First-principles data

MACE-MPA-0 (machine-learned potential) gives Co2GaAl(110) surface in P4/mmm (6.0 Å thick film) a surface energy σ of 1.76 J/m2.
PBE gives AlB2-type YB2(11-20) surface (6.5 Å thick film) (remark: doubtful: it includes the strain energy of another functional's geometry) a surface energy σ of 2.06 J/m2.
r²SCAN gives ScHf5(10-10) surface in P-62m (4.8 Å thick film) (remark: doubtful: it includes the strain energy of another functional's geometry) a surface energy σ of 2.07 J/m2.
In the lab, Bi (phase not stated) shows a mean surface energy of 0.5 J/m² (513 K). MACE-MPA-0 (machine-learned potential) gives alpha-Bi(0001) surface (11.6 Å thick film) a surface energy σ of 0.16 J/m2.
Measurements on the (110) surface of InP (F-43m) find a surface energy of 0.86 J/m² (single crystal, (110) face, indentation bend fracture). r²SCAN gives the (110) surface of zinc-blende InP in F-43m (12.5 Å film) (remark: doubtful: it includes the strain energy of another functional's geometry) a surface energy σ of 0.72 J/m2.
PBEsol gives Si2CGe(11-20) surface in P3m1 (6.9 Å thick film) a surface energy σ of 0.44 J/m2.
PBEsol gives Ni3Fe(100) surface in I4/mmm (7.0 Å thick film) a surface energy σ of 2.69 J/m2.
PBEsol+D3(BJ) gives In3Al2P3As2(11-20) surface in R3m (8.2 Å thick film) (remark: doubtful: it includes the strain energy of another functional's geometry) a surface energy σ of 0.88 J/m2.
PBE predicts that the (10-10) surface of C14 HfAl2 in P63/mmc (13.6 Å film) has a surface energy σ of 1.68 J/m2.
PBE predicts that TiSe(001) surface in Pnma (9.3 Å thick film) (remark: doubtful: it includes the strain energy of another functional's geometry) has a surface energy σ of 1.26 J/m2.
PET-OMAD-S (machine-learned potential) gives Pb3SSe2(001) surface in Immm (6.5 Å thick film) a surface energy σ of 0.59 J/m2.
PBE gives Sr2HfTiO6(100) surface in I4/m (8.5 Å thick film) a surface energy σ of 1.04 J/m2.
PET-MAD-S 1.6 (machine-learned potential) gives YSc2In2N5(010) surface in Imm2 (9.2 Å thick film) a surface energy σ of 1.10 J/m2.
AM05 gives the (100) surface of FeTa2O6 in P42/mnm (4.8 Å film) (remark: doubtful: it includes the strain energy of another functional's geometry) a surface energy σ of 1.09 J/m2.
PBE predicts that VCoCuAl(110) surface in P4mm (3.9 Å thick film) has a surface energy σ of 1.80 J/m2.
SCAN predicts that HfZrO4(001) surface in P21/c (10.8 Å thick film) (remark: doubtful: it includes the strain energy of another functional's geometry) has a surface energy σ of 1.54 J/m2.